First-principles data

HSE06 run on Ag2CdSiSeTe3 (Cm) finished: calculated VBM–CBM gap = 1.1 eV
vdW-DF run on Hf2SnGeO8 (C222) finished: calculated VBM–CBM gap = 2.3 eV
r²SCAN run on PdPtGe (F-43m) finished: near-Fermi-level density of states (DOS, window half-width ≈ 0.2 eV) = 0.480 states/eV per atom, Fermi-surface average of vF = 6.246 10⁵ m/s
PET-MAD-S 1.6 (machine-learned potential) run on Ba2CaSnS4 (P2/m) finished: average volume per atom = 28 A^3/atom
MS2 run on Sc3IrRh2Ga3 (P-62m) (remark: doubtful) finished: near-Fermi-level density of states (DOS, window half-width ≈ 0.2 eV) = 0.590 states/eV per atom
HISS run on PbSi5C6 (Pmm2) (remark: doubtful) finished: effective mass of electrons = 0.29 mₑ
LDA run on RbScC2S4O2 (P-1) (remark: doubtful: it includes the strain energy of another functional's geometry) finished: energy relative to the composition-weighted average of RbScC2O6 and RbScC2S6 in their R-3 forms = 9.725 meV/atom
PBEsol run on In4AlPAs4 (Imm2), +2% uniaxial strain along [100] finished: strain-induced change in total energy = 2.586 meV/atom, σ (uniaxial, tension positive) = 1.556 GPa
WC run on Cd3SnSe4 (I-42m) finished: formation energy from the elements = -0.4 eV per atom
PET-MAD-S 1.6 (machine-learned potential) run on SrHfP2 (R-3m) finished: formation energy from the elements = -1.4 eV per atom
MACE-MPA-0 (machine-learned potential) run on VSiC2 (Pmn21) finished: modulus of rigidity (Hill average) = 65.58 GPa, Hill Young's modulus EH = 173.8 GPa, Voigt-Reuss-Hill Poisson ratio ν_VRH = 0.325, longitudinal sound speed in the polycrystalline material = 8.069 km s⁻¹, isotropic aggregate VS = 4.106 km s⁻¹, elastic Debye temperature θD = 616.0 K
TASK run on MgCN2 (R-3m) finished: calculated VBM–CBM gap = 5.2 eV
PBEsol run on TbZnSn2 (P4/nmm) finished: density = 8.582 g cm⁻³, mean nearest-neighbour distance = 2.943 Å, lattice constant a = 4.330 Å, c-axis length = 9.532 Å, average distance from the Tb site to its 12 nearest neighbors = 3.183 Å
PBEsol run on Ir5Al4Ge (P4/mmm), +2% uniaxial strain along [110], other dimensions held finished: σ (uniaxial, tension positive) = 6.457 GPa
PBEsol run on TeSe2 (P41212) finished: average volume per atom = 29 A^3/atom
TASK run on Ga4N3P (Pm), on the lattice of Al4N3P finished: calculated smallest direct gap = 0.645 eV